Computed values

1. thallium(I) oxide (Tl₂O) (space group P3̄m1): DD-r2SCANH with spin-orbit coupling DD-r²SCANH E_g(min. direct) − E_g(fundamental) 0.31 eV
2. KInCl₂ (space group Cmcm): DD-r2SCANH with spin-orbit coupling DD-r²SCANH E_g(min. direct) − E_g(fundamental) 0.47 eV
3. NaSnCl3 (space group Pna21): DD-r2SCANH with spin-orbit coupling DD-r²SCANH E_g(min. direct) − E_g(fundamental) 0.00 eV
4. CsWAsO₆ (space group P3): DD-r2SCANH with spin-orbit coupling DD-r²SCANH E_g(min. direct) − E_g(fundamental) 0.00 eV
5. SrLuScO₄ (space group Cmc2₁): DD-r2SCANH with spin-orbit coupling DD-r²SCANH E_g(min. direct) − E_g(fundamental) 0.11 eV
6. LuBr3 (space group R-3): DD-r2SCANH with spin-orbit coupling DD-r²SCANH E_g(min. direct) − E_g(fundamental) 0.40 eV
7. thortveitite-type In2Ge2O7 (space group C2/m): DD-r2SCANH with spin-orbit coupling DD-r²SCANH E_g(min. direct) − E_g(fundamental) 0.02 eV
8. Sr₃PbSe₂S₂ (space group I4/mmm): DD-r2SCANH with spin-orbit coupling DD-r²SCANH E_g(min. direct) − E_g(fundamental) 0.00 eV